* CdHg5Te6 (P3m1), neutral Te vacancy (site 4 of 6), 36-atom cell: DFT-PBEsol calculated gap between filled and empty levels 0.000 eV
* SeS (P212121, no. 19), As_{S} center (site 2 of 2), 1 in 16: DD-r²SCANH calculated gap between filled and empty levels 1.274 eV, net spin moment of the cell 1 μB, largest spin moment on one atom 0.305 μB
* La8PtGe5 (I-4, no. 82), In_{Ge} center (site 2 of 2), 1 in 10: optB88-vdW calculated gap between filled and empty levels 0.000 eV
* SnGe8Si3 (Cm), neutral Si vacancy (next to 3 Ge and 1 Si), 24-atom cell: DFT-r2SCAN (remark: doubtful: a label or description may not fit the structure that was computed) calculated gap between filled and empty levels 0.000 eV
* langasite-type Ca3Ga3Si2TaO14, N_{O} center (next to 1 Ga and 1 Si), 1 in 28: SOGGA11-X calculated gap between filled and empty levels 5.183 eV, net spin moment of the cell 1 μB, largest spin moment on one atom 0.575 μB
* CsSc3Cu2Te6 (C2/m, no. 12), neutral V_{Te} center (next to 4 Sc), 36-atom cell: DFT-PBEsol (remark: doubtful: the moment doesn't fit the electron count, so bands are partly filled on this k-mesh) calculated gap between filled and empty levels 0.000 eV
* Ba2SrSeO6 (Fm-3m, no. 225), Br_{O} center, 1 in 24: DD-RSH-CAM calculated gap between filled and empty levels 2.857 eV, net spin moment of the cell 1 μB, largest spin moment on one atom 0.173 μB
* pyrochlore In2Ge2O7, Re_{In} center, 1 in 8: DFT-r2SCAN calculated gap between filled and empty levels 0.000 eV
* Pb3SnSe2Te2 (P4mm, no. 99): DFT (LDA) calculated gap between filled and empty levels 0.197 eV, calculated widest gap near the Fermi level 0.207 eV
* TiPt2S5Se (P3m1, no. 156), Sb_{Se} center, 1 in 4: r²SCAN+D3(BJ) calculated gap between filled and empty levels 0.000 eV
* GeSi7 (P2/c, no. 13), neutral V_{Si} center (site 4 of 4), 32-atom cell: MS0 calculated gap between filled and empty levels 0.081 eV
* BaP2O4H4 (Ccce), Cl substituting for O, 1 in 16: r²SCAN0 calculated gap between filled and empty levels 3.648 eV, net spin moment of the cell 1 μB, largest spin moment on one atom 0.150 μB
* GaAl3As2Sb2 (R3m, no. 160): DFT-PBEsol calculated gap between filled and empty levels 0.000 eV
* In2GaP3 (Pmn21), neutral Ga-on-P antisite (next to 4 In), 24-atom cell: TM calculated gap between filled and empty levels 0.000 eV
* CuGa3As2Se2 (P-4m2), S substituting for As, 1 in 8: SCAN+rVV10 calculated gap between filled and empty levels 0.000 eV
* SrY2F8 (P4/mmm, no. 123), neutral F_{i} center, 33-atom cell: DSH calculated gap between filled and empty levels 6.794 eV, net spin moment of the cell 1 μB, largest spin moment on one atom 0.959 μB
* GeS2 (Fdd2, no. 43), Ir_{Ge} center (site 1 of 2), 16.7% Ir: DFT-PBEsol calculated gap between filled and empty levels 0.128 eV
* In7GaAs8 (I-4m2, no. 119), P_{As} center (next to 4 In), 1 in 16: sX-LDA calculated gap between filled and empty levels 0.121 eV
* Bi2InSb3Te9 (P3m1, no. 156), neutral Sb_{i} center, 45-atom cell: HSE06+D3(BJ) (remark: doubtful: a label or description may not fit the structure that was computed) calculated gap between filled and empty levels 0.000 eV
* Ga3Al3AsSb5 (Pm, no. 6), neutral Sb_{Al} center (next to 1 As and 3 Sb), 24-atom cell: DFT-HSE06 calculated gap between filled and empty levels 0.000 eV
* Cd3Zn5Se4Te4 (Cm, no. 8), Au_{Cd} center (site 1 of 3), 1 in 9: DFT-r2SCAN (remark: doubtful: the moment doesn't fit the electron count, so bands are partly filled on this k-mesh) calculated gap between filled and empty levels 0.000 eV
* Ge3SSeTe (Cm, no. 8), P_{Se} center, 1 in 4: DFT-PBEsol calculated gap between filled and empty levels 0.000 eV
* As4Se3 (R-3m, no. 166), Ge_{As} center (3-fold site), 1 in 16: HSE06+D3(BJ) calculated gap between filled and empty levels 0.000 eV
* Sr5Sn3 (Fmmm, no. 69): r²SCANh calculated gap between filled and empty levels 0.177 eV